Computed values

a-InGaZnO4 obtained at a quenching rate of 3 K ps⁻¹, Zn atom (bonded to 4 O and 1 H; to 4 O without the defect; 1.78 Å from the defect) at interstitial H (charge -1; as H on metal; nearest metals Ga at 1.7 Å, Zn at 1.8 Å, Ga at 2.5 Å, In at 2.9 Å and In at 3.2 Å) by r2SCAN (remark: not checked against measurements; a learned potential made the glass; usually not the lowest form at this charge; without the cell's charged background, about 0.2 eV higher per unit of positive charge; with the core hole its sign may differ) -> initial-state chemical shift of the Zn 1s binding energy from its mean in the defect-free film -0.31 eV, initial-state ΔBE(Zn 1s) vs. the same atom without the defect -0.19 eV
beta-Si3N4, O substituting for N complexed with Ge substituting for Si (O_N–Ge_Si), charge 0, spin 1/2, on the N site with 3 Si at a mean 1.73 Å, about Cs symmetry, nucleus: Ge with 3 N at 1.84 to 1.86 Å, part of the defect and with the most spin by DD-PBE0 on HSE06 geometries (remark: this charge is never the stable one) -> ⁷³Ge quadrupolar coupling constant 6.47 MHz, spin density integrated over the atom's Voronoi cell 0.527 electrons
TaC [Fm-3m], vacancy-mediated Si diffusion, occupying the Ta lattice site, associated with a missing Ta atom by r2SCAN -> Bader charge of Si in the lowest-energy configuration 2.57 e, m_Si, lowest-energy state 0.0 μ_B, ΔV_rel (ground state) -5.5 Å^3, shortest Si-C distance in the lowest-energy state 1.96 angstrom
gas-phase reaction Si(CH3)3(OCH3) + Si(NH2)4 → Si(CH3)3(NHSi(NH2)3) + CH3OH, second reactant: a molecular model of an amino group; surface modeled: silicon nitride by ωB97M-V//ωB97X-D3(BJ) -> Eckart tunneling correction factor for the highest transition state at 100 °C 1, Eckart tunneling correction factor for the highest transition state at 200 °C 1, Eckart tunneling correction factor for the highest transition state at 300 °C 1, Eckart tunneling correction factor for the highest transition state at 400 °C 1
gas-phase dissociation CH2=C=O → CH2C + O, parent molecule: ketene by PBE0-D3(BJ)//ωB97X-D3(BJ) (remark: not checked against measurements) -> 0 K bond dissociation energy 7.50 eV
TiO2 in its bulk form [P42/mnm], etch reaction TiO2(s) + 4 HCOOH(g) → Ti(HCOO)4(g) + 2 H2O(g) by RPBE//r²SCAN+rVV10 (remark: only r2SCAN+rVV10 has a lab check's verdict) -> overall reaction energy, normalised to the number of atoms removed 0.65 eV
HfCp(NMe2)3 adsorbed on bare Si0.5Ge0.5(100), with buckled dimers (p(2×2)), coverage 0.82 per nm², intact by r²SCAN+rVV10 (remark: partly dissociated, with a bond stretched by over 18%; one random arrangement of the alloy; at best metastable, as a reacted form is lower in r2SCAN+rVV10) -> slab deformation energy 0.59 eV, molecular deformation energy on adsorption 1.96 eV, interaction energy of the strained adsorbate and surface in the distortion/interaction analysis -4.75 eV, non-local dispersion part of the adsorption energy -0.84 eV
diamond cubic Si [Fd-3m], Ta interstitial (Ta_i), q = +1, S = 1, approx. C3v by r²SCAN on HSE06 geometries (remark: the ground state is unsure; sensitive to the k-mesh) -> combined contribution of all silicon atoms to the net spin magnetisation 1.36 electrons, combined contribution of all tantalum atoms to the net spin magnetisation 0.64 electrons
WCl6 adsorbed on α-cristobalite SiO2(101) with 2.4 –OSi(CH3)3 and 2.4 –OH per nm², adsorbed without dissociation, 0.61/nm² by r²SCAN+rVV10 (remark: not checked against measurements; one of several forms of this termination) -> adsorption energy, defined as E(adsorbate/surface) − E(surface) − E(free adsorbate) -0.50 eV
Sc + As system (two neutral atoms in free space), lowest unrestricted SCF solution located by scalar-relativistic r²SCAN -> number of excess majority-spin electrons at a distance of 2 Å 0.00, number of excess majority-spin electrons at a distance of 2.2 Å 0.00
amorphous In-Zn-O (In:Zn = 1:1) containing one interstitial O2 molecule, cavity-adjacent position occupied in the 0 charge state by spin-triplet O2, both O atoms uncoordinated by metal by HSE06 (remark: a learned potential made the glass; not checked against measurements, and a related check on crystals missed; one site in one model) -> effective U parameter (correlation energy) 2.12 eV
clean TiN(100), (1-ethyl-1,4-cyclohexadiene)(ethylbenzene)ruthenium adsorbed on a full inhibitor layer of aniline (bound by aniline → C6H6N* + ½ H2; 4.5 per nm²), 1.78 nm² supercell by transition-state theory on optB88-vdW//r²SCAN+rVV10 (remark: not checked against measurements; its electronic state is in doubt; with estimated vibrations) -> decadic logarithm of the molecular desorption rate constant in s⁻¹ at 150 °C 11.3, decadic logarithm of the molecular desorption rate constant in s⁻¹ at 250 °C 12.8
surface reaction CHCHCHC* → CHCHC* + CH* on the Si termination of TiSi(210) indexed with b < c < a by RPBE//rev-vdW-DF2 (remark: not checked against measurements) -> energy change of the surface reaction, each species adsorbed on its own 0.61 eV
transition state in the aqueous cleavage of the Zr-N bond of ZrF3-NHZr(OH)3 (a cluster model of the oxidised surface of a nitride of Zr) by acid hydrolysis with H3O⁺, 3 further explicit waters, etchant at 1 mol/L, hydrolysis; at this point: Zr-N breaks by ωB97M-V/SMD//B3LYP-D4 -> Wiberg bond order (WBO) of the zirconium–nitrogen bond to the leaving group 0.07, IAO partial charge of the central Zr 1.88 e, leaving-nitrogen IAO charge -0.94 e
clean (0001) surface of ruthenium, reaction [C5H14NSi]* + AlCl3 → Cl* + [C5H14NSi]AlCl2* at a full inhibitor layer of (dimethylamino)trimethylsilane (bound by SiMe3(NMe2) → SiC5H14N* + ½ H2; 1.9 per nm²), in-plane cell area 1.57 nm², pressure of the gas 10 Pa by transition-state theory on rev-vdW-DF2//r²SCAN+rVV10 (remark: not checked against measurements; from a constrained structure, not a true saddle; other bonds change too; with estimated vibrations) -> log₁₀ of the net reaction rate per surface site (s⁻¹) at 150 °C, side reactions ignored -8.8, log₁₀ of the net reaction rate per surface site (s⁻¹) at 250 °C, side reactions ignored -5.5, log₁₀ of the net reaction rate per surface site (s⁻¹) at 350 °C, side reactions ignored -4.5
methylated silica glass (SiCOH) with three Si atoms per methyl group (simulation cell Si30C10O55H30), one NO molecule, single-cell bottleneck, center-to-nearest-atom distance 1.45 Å in the pristine glass, closest approach 2.37 Å between N and H by r²SCAN+rVV10 (remark: not checked against measurements; the glass is a bond-switching model; the search can miss sites where the gas takes an electron or reacts; a lower site may be missing) -> ETS − E_min for diffusion (TS: highest point of the easiest path through the glass, min: lowest-energy site) 0.62 eV
CHNH on the Si-terminated (110) surface of Mo3Si by rev-vdW-DF2 (remark: this method missed its lab check) -> energy of formation from CH4(g), NH3(g) and H2(g) 1.25 eV
(Sc, Nb) co-doped monoclinic HfO2 (P21/c) with 6.25% Sc and 6.25% Nb on the cation sites, cell and ions relaxed to zero stress, single Hf28Sc2Nb2O64 SQS cell by r2SCAN (remark: not checked against measurements) -> short lattice constant of the pseudocubic cell 5.101 angstrom, intermediate pseudo-cubic cell parameter 5.171 angstrom, largest pseudocubic lattice parameter 5.285 angstrom
the gas-phase protolysis MoOCl3 + CH3OH → MoO(CH3O)Cl2 + HCl by collision-limit rate theory on PBE0-D3(BJ)//ωB97X-D3(BJ) (remark: the same calculation in ωB97M-V missed its lab check on rates; no saddle was found, and the real rate may be far lower) -> common logarithm of an upper bound on the second-order rate coefficient in cm³ molecule⁻¹ s⁻¹ at 100 °C in the infinite-pressure limit -10.7, common logarithm of an upper bound on the second-order rate coefficient in cm³ molecule⁻¹ s⁻¹ at 200 °C in the infinite-pressure limit -10.7, common logarithm of an upper bound on the second-order rate coefficient in cm³ molecule⁻¹ s⁻¹ at 300 °C in the infinite-pressure limit -10.6, common logarithm of an upper bound on the second-order rate coefficient in cm³ molecule⁻¹ s⁻¹ at 400 °C in the infinite-pressure limit -10.6
an O vacancy in amorphous Ga-Zn oxide (Ga:Zn = 1:5), mean over O sites bonded to 1 Ga + 3 Zn by r2SCAN (remark: a learned potential made the glass; not checked against measurements) -> energy relative to the average O site, charge +2 0.12 eV
interstitial O in amorphous In2O3, at a site where it rests at charge 0 as a peroxide ion, with O bonded to In at 2.13 Å, and O bonded to In at 2.11 Å, In at 2.17 Å, Fermi level at the conduction band minimum, against ½O2 by HISS (remark: a learned potential made the glass; not checked against measurements, and a related check on crystals missed; one site in one model; includes a lasting rearrangement of the glass) -> E_form, charge state -2 -0.76 eV
gaseous AlMe2(nBu), name: butyldimethylaluminium by B2GP-PLYP-D3(BJ)//ωB97X-D3(BJ) (remark: not checked against measurements; the ion is at best metastable) -> adiabatic electron affinity (EA_a) -0.05 eV, vertical detachment energy (VDE) of the anion 0.67 eV
gas-phase dissociative ionization e⁻ + B(CH2SiMe3)Cl2 → B(CH2SiMe3)Cl + Cl⁺ + 2 e⁻ by B2GP-PLYP-D3(BJ)//ωB97X-D3(BJ) (remark: not checked against measurements) -> thermochemical threshold at 0 K 18.04 eV
gas-phase reaction WOF → WF + O by a collision-limit estimate on CCSD(T)//PBE0-D3(BJ) with Lindemann falloff (remark: not checked against measurements) -> log₁₀ kub (s⁻¹), upper bound at T = 300 °C and p(N2) = 100 Pa -58.2
aqueous conversion of [BiF(OH)(H2O)3]⁺ (distorted square pyramidal, singlet) to [BiF(OH)(H2O)2]⁺ (seesaw, singlet), balanced with H2O(l) by PBE0-D3(BJ)/SMD//B3LYP-D4 with no outer waters (remark: not checked against measurements) -> standard free energy change ΔG° at 25 °C 2.0 kJ/mol
hexagonal RuScSi, r2SCAN-relaxed structure by HSE06 -> a-axis ρ₀λ figure of merit in the constant-mean-free-path approximation 432 ×10⁻¹⁶ Ω m², ρλ along the c axis at constant λ 13.7 ×10⁻¹⁶ Ω m², constant-mean-free-path ρλ (harmonic mean over the three principal axes) 38.6 ×10⁻¹⁶ Ω m²
Nb6/Cu(111), best structure from the search, no reaction with the substrate by PBEsol (remark: the same calculation in r2SCAN+rVV10 missed its lab check; a larger cell may hold a lower, longer shape; the program warned about an electronic state) -> binding energy per atom relative to free atoms (positive = bound) 6.25 eV
wurtzite GaN, Ti interstitial (Ti_i), charge +3, spin 1/2, about Cs symmetry, nucleus: N with 1 Ti at 1.83 Å and 3 Ga at 1.98 to 2.05 Å, 1.83 Å from the atom with the most spin by DD-PBE0 on HSE06 geometries -> isotropic part of the nitrogen-14 hyperfine tensor -4.05 MHz, axial part b of the ¹⁴N hyperfine interaction (A∥ = a_iso + 2b) 0.77 MHz, ¹⁴N NQCC -1.89 MHz, spin density integrated over the atom's Voronoi cell -0.027 electrons
bare, unpassivated (-111) surface of the monoclinic polymorph of ZrO2, C atom (in C6H18HfN3; bonded to 3 H and N; one of 6 alike) of the adsorbed product of the step Hf(NMe2)4 → Hf(NMe2)3* + NMe2*, adsorption density 0.75 nm⁻² by PBEsol ΔSCF on r²SCAN+rVV10 geometries (remark: its lab check passed, but had no case like this; the product may have lower forms) -> binding energy Eb of the carbon 1s level with respect to the vacuum level of the surface without adsorbates (calibrated to one measured line) 290.79 eV
the gas-phase reaction MoOF4 + SiH4 → Mo(O)HF3 + SiH3F by ωB97M(2)//PBE0-D3(BJ) (remark: not checked against measurements) -> ΔH(298 K) of reaction -1.8 kJ/mol
N at a subsurface interstitial site of Rh(100), 1.7 N atoms/nm², lowest-energy site 2.15–4.3 Å below the surface by rev-vdW-DF2 -> maximum atomic displacement d_max in the host 0.17 angstrom, lattice distortion energy of the host 0.64 eV
one V atom on free-standing monolayer h-BN with an isolated B vacancy, rim-substituted by 3 O atoms by HSE06+rVV10 on r²SCAN+rVV10 geometries (remark: the same calculation in r2SCAN+rVV10 missed its lab check) -> maximum binding energy over all sites, relative to the free atom (positive = bound) 0.68 eV, transition-state energy relative to the isolated atom, for passage through the sheet 1.22 eV, energy of the lowest-energy site referenced to the adatom on the pristine sheet -0.13 eV, transition-state energy for passing through the sheet, relative to an adatom on the pristine sheet 1.77 eV